Simulation summary

formula, space group, case, method, remark, result
In2SnSe5, P1, -, HSE06, -, calculated minimum vertical band gap 1.817 eV
orthorhombic Ag2Pt5Pd, "Immm, No. 71", -0.8% uniaxial strain parallel to [001], rMS-RPBEl, -, calculated Eg 0.0 eV
orthorhombic Sn2Cs2Br5Cl, "Pmc2_1, No. 26", -, r2SCAN, doubtful: the cell and its end members may not have kept one structure, enthalpy of mixing ΔH_mix from the Pnma end members CsSnBr3 and CsSnCl3 5.987 meV per atom
Zn2SeTe, P3m1, -, PBEsol, -, ΘD (elastic) 241.1 K
tetragonal NiYSiN, "P4/nmm, No. 129", at the lattice parameters of LaNiSiN, r2SCAN, -, electrical resistivity at 300 K 40 micro-ohm cm
orthorhombic Zn4S3Se, "Pmm2, No. 25", -, PBEsol, without LO-TO splitting, highest-frequency Γ mode without LO–TO splitting 328 cm^-1
cubic CdSiF6, "Fm-3m, No. 225", under 16 GPa, PET-OMAD-S (machine-learned potential), -, volume per atom 13 Å³ per atom
monoclinic InAl3N2PAs, "Cm, No. 8", -, HSE06, -, E_f -0.4 eV per atom
Al5As3Se3, Pmm2, -, r2SCAN, -, E_f -0.8 eV per atom
hexagonal AcRbTe2, "P6_3/mmc, No. 194", -, r2SCAN+D4, -, εs 11
monoclinic Au2Br3Cl, "Pm, No. 6", -, rVV10, -, density of states within about 0.2 eV of the Fermi energy 0.717 states/eV per atom; Voigt–Reuss–Hill shear modulus 6.03 GPa; Hill-averaged Young's modulus 16.59 GPa; Poisson's ratio (Voigt–Reuss–Hill average) 0.377
tetragonal NiLaO2, "P4/mmm, No. 123", -3% (100) biaxial strain, r2SCAN, doubtful, lowest q = 0 optical phonon frequency ν_opt (minus sign if imaginary) 108.7 cm^-1
tetragonal Al2InPAs2, "I-4m2, No. 119", -1% uniaxial strain parallel to [110], PBEsol, -, strain energy 0.491 meV per atom; σ_uniaxial (tensile > 0) -0.650 GPa
L12 SnPt3, -, -, BEEF-vdW, -, lowest q = 0 optical phonon frequency ν_opt (minus sign if imaginary) 82.21 cm^-1
tetragonal AgCu3Cl4, "I-42m, No. 121", "(001)-plane biaxial strain: +1.6%, cell clamped out of plane", HSEsol, -, calculated Eg 2.1 eV
hexagonal AlKSi, "P6_3/mmc, No. 194", -, r2SCAN, -, "lowest q = 0 optical phonon frequency ν_opt (minus sign if imaginary) 66.96 cm^-1; lattice thermal conductivity at 300 K, averaged over x, y and z 9.075 W/m-K; κph(300 K) perpendicular to the c axis 12.23 W/m-K; average κL at 300 K (isotopically pure) 9.246 W/m-K"